[RPBE//rev-vdW-DF2] H-transfer step from adsorbed BH2N(CH3)2 to the Mo(111) surface, BH2N(CH3)2* → BHN(CH3)2* + H*: forward barrier Ea,fwd, referenced to the adsorbed reactant = 0.09 eV, apparent activation barrier, referenced to the gas-phase reactant = -0.68 eV
[rev-vdW-DF2] CCHCHCHC* → CHCHCHC* + C* on N-precovered Ru(0001) (3.9 N/nm²), A = 1.02 nm² (remark: this method missed its lab check on clean surfaces' barriers; the layer rearranges into a higher form than its reference, and a lower one may exist; the search may have missed a lower arrangement of the layer): forward barrier Ea,fwd, referenced to the adsorbed reactant = 1.86 eV, reverse reaction barrier with respect to separately adsorbed products = 0.77 eV, difference in gas-referenced transition-state energy between the covered and clean surfaces (covered − clean) = 1.16 eV
[optB88-vdW//rev-vdW-DF2] loss of one N(CH3)2 ligand from Al(N(CH3)2)2(acac)* to form Al(N(CH3)2)(acac)* and N(CH3)2* on the Al/Sc termination of Al3Sc(111), acac: acetylacetonate (remark: the same calculation in rev-vdW-DF2 missed its lab check): forward barrier Ea,fwd, referenced to the adsorbed reactant = 0.92 eV, apparent activation barrier, referenced to the gas-phase reactant = -1.23 eV
[RPBE//rev-vdW-DF2] elementary step SiH4* → SiH3* + H* on the Si-terminated (111) surface of CoSi2 at a preadsorbed Si coverage of 16.1 nm⁻², A = 1.12 nm² (remark: the reactant is unbound in this method, so this means little): forward barrier Ea,fwd, referenced to the adsorbed reactant = 0.76 eV
[RPBE//rev-vdW-DF2] the reaction BCl3* → BCl2* + Cl* on Cu(111) (remark: the reactant is unbound in this method, so this means little): forward barrier Ea,fwd, referenced to the adsorbed reactant = 0.23 eV
[r2SCAN+rVV10//rev-vdW-DF2] H-transfer step from adsorbed CH3C(CH)(CH3)NH2 to the Rh(111) surface, CH3C(CH)(CH3)NH2* → CH3C(C)(CH3)NH2* + H* (remark: the same calculation in rev-vdW-DF2 missed its lab check; the slab's lower magnetic state isn't used): forward barrier Ea,fwd, referenced to the adsorbed reactant = 0.29 eV
[r2SCAN+rVV10//rev-vdW-DF2] dissociative step AlF → Al + F with all species adsorbed on Al/Co-terminated CoAl(110) (remark: the same calculation in rev-vdW-DF2 missed its lab check; the slab's lower magnetic state isn't used): forward barrier Ea,fwd, referenced to the adsorbed reactant = 1.54 eV, apparent activation barrier, referenced to the gas-phase reactant = -1.84 eV
[r2SCAN+rVV10//rev-vdW-DF2] SiF3CH3* → SiF2CH3* + F* on the Si-terminated (10-11) surface of hexagonal MoSi2 (remark: the same calculation in rev-vdW-DF2 missed its lab check): forward barrier Ea,fwd, referenced to the adsorbed reactant = 1.15 eV, apparent activation barrier, referenced to the gas-phase reactant = 0.81 eV
[rev-vdW-DF2] AlHI2(ads) → AlHI(ads) + I(ads) on IrAl(110) with mixed Al/Ir termination (remark: this method missed its lab check; a bond is so stretched that an adsorbate may be little more than its pieces; the barrier may be too low, as DFT didn't follow the whole path): forward barrier Ea,fwd, referenced to the adsorbed reactant = 0.24 eV
[optB88-vdW//rev-vdW-DF2] decomposition of adsorbed IrO(CH2CHCH2) to adsorbed IrO and adsorbed CH2CHCH2 on the Ir(211) surface (remark: the same calculation in rev-vdW-DF2 missed its lab check): forward barrier Ea,fwd, referenced to the adsorbed reactant = 0.28 eV
[r2SCAN+rVV10//rev-vdW-DF2] reaction Mo((CH3)3CNH)(NH3)* → Mo((CH3)3CN)(NH3)* + H* on Mo/N-terminated β-Mo2N(001) (remark: the same calculation in rev-vdW-DF2 missed its lab check; the program warned about an electronic state; the barrier may be too low, as DFT didn't follow the whole path): forward barrier Ea,fwd, referenced to the adsorbed reactant = 1.15 eV
[RPBE//rev-vdW-DF2] reaction Ti(CH3CH(CH3)O)3* → Ti(CH3CH(CH3)O)2* + CH3CH(CH3)O* on Si-terminated C49-TiSi2(021) (axes a < c < b): forward barrier Ea,fwd, referenced to the adsorbed reactant = 0.29 eV
[optB88-vdW//rev-vdW-DF2] CHCHCHCHCC(ads) → CCHCHCHCC(ads) + H(ads) on Si-terminated tetragonal WSi2(112) (remark: the same calculation in rev-vdW-DF2 missed its lab check; the surface itself rearranges): forward barrier Ea,fwd, referenced to the adsorbed reactant = 1.39 eV
[r2SCAN+rVV10//rev-vdW-DF2] Co(NO)_ads → Co_ads + NO_ads on Co/Si-terminated CoSi(100) (remark: the same calculation in rev-vdW-DF2 missed its lab check; the energy of spin polarization is rev-vdW-DF2's; an earlier saddle may be higher; the slab's lower magnetic state isn't used): forward barrier Ea,fwd, referenced to the adsorbed reactant = 0.84 eV
[RPBE//rev-vdW-DF2] reaction Hacac* → acac* + H* on Ni/Si-terminated NiSi(111), Hacac: acetylacetone (enol), acac: acetylacetonate: forward barrier Ea,fwd, referenced to the adsorbed reactant = 0.15 eV, apparent activation barrier, referenced to the gas-phase reactant = 0.13 eV